{"compound": "atomic oxygen incorporated interstitially just below the Si-terminated (021) facet of ZrSi2", "system": "axes c < a < b, the most weakly bound atom of an adsorbed layer of 9.8 O atoms/nm² (6 per cell), with the others left on the surface, most stable site up to 2.58 Å deep", "method": "RPBE on rescaled rev-vdW-DF2 geometries", "remark": "the same calculation in rev-vdW-DF2 missed its lab check on pure metals; metastable, as a structure with a displaced host atom lies lower", "energy referenced to oxygen adsorbed on the surface [eV]": 0.67}
{"compound": "amorphous phase of Al2SiO5", "system": "reaction Al-O + HBr → Al-Br + H-O of one molecule with one Al-O bond, bond selected as typical, Al–O distance 1.91 Å, first shell of 6 O for the attacked Al and 3 Al for the leaving O, Al–O–Al angles involving the bond 95°, 164°", "method": "rev-vdW-DF2 on r2SCAN+rVV10 geometries", "remark": "the same calculation in r2SCAN+rVV10 missed its lab check on reaction energies; a learned potential made the glass; other bonds change too; the search is unsure in glasses with a metal; the molecule falls apart with no barrier", "energy change on reaction, starting from the free gas and the gas-free glass (negative when favoured) [eV]": 1.82}
{"compound": "aqueous oxidation of the Si-Si bond of SiH-Si at a corner of a ten-atom cage cut from silicon and capped with H, as on a (111) face (a cluster model of silicon) by H2SO5", "system": "concerted oxidation pathway, 3 extra explicit waters, 1 mol L⁻¹ pre-associated etchant", "method": "LC-ωPBE-D3(BJ)/SMD//B3LYP-D4", "remark": "this method missed its lab check", "activation free energy at 25 °C (largest rise from the reactants or any earlier minimum) [kJ/mol]": 159.9, "log10 k (Eyring, per bond, k in s⁻¹, 25 °C, 1 M preassociated etchant)": -15.2}
{"compound": "the reaction SiH3Cl* → SiH2Cl* + H* on Ni/Si-terminated NiSi(111) precovered with 1.9 Me-amd per nm²", "system": "1.54 nm² cell, Me-amd: N,N'-dimethylacetamidinate", "method": "r2SCAN+rVV10//rev-vdW-DF2", "remark": "not checked against measurements; an adsorbed state may be short-lived; the layer rearranges into a higher form than its reference, and a lower one may exist; the search may have missed a lower arrangement of the layer", "energy change of the surface reaction, each species adsorbed on its own [eV]": -1.19}
{"compound": "zinc-blende indium(III) phosphide", "system": "chromium substitutional on indium, net spin moment: 2 μB for charge +1, 3 μB for charge 0", "method": "DD-r2SCAN", "remark": "may be a broken-symmetry spin state", "(0/+1) thermodynamic transition level above the valence band edge [eV]": 0.33, "donor ionization energy (0/+1) [eV]": 1.15, "measured": "InP (F-43m): defect level above the valence band = 0.56 eV (for Cr, donor, substitutional, temperature-dependent Hall effect)"}
{"compound": "monoclinic HfO2", "space_group": "P21/c", "system": "La on Hf's site next to W on Hf's site, charge +2, spin 1/2, about C1 symmetry", "method": "PBEsol on HSE06 geometries", "total spin population on the Hf atoms [electrons]": -0.02, "total spin population on the La atoms [electrons]": 0.03, "total spin population on the O atoms [electrons]": 0.99, "total spin population on the W atoms [electrons]": 0.00}
{"compound": "cubic Mg1 Se8 Zn7", "space_group": "F-43m", "system": "tungsten substitutional on zinc, atomically ordered alloy, substitution at the 4b Wyckoff site, 4 neighbouring Se atoms, average site–Se distance 2.47 Å", "method": "HSE06", "most positive stable charge [e]": 2, "lowest stable charge state [e]": 0.00}
{"compound": "monoclinic zirconium oxide", "system": "germanium–germanium defect pair (Ge_Zr–Ge_Zr), charge +1, spin 1/2, about Ci symmetry, nucleus: O with 1 Ge at 1.85 Å and 2 Zr at 2.26 to 2.73 Å, with the most spin, mean of 2 alike", "method": "r2SCAN on HSE06 geometries", "remark": "in a test radical the isotropic part was over 25% off the all-electron value", "Fermi contact hyperfine coupling a_iso of ¹⁷O [MHz]": -110, "anisotropic ¹⁷O hyperfine coupling constant b (A∥ = a + 2b) [MHz]": -76.1}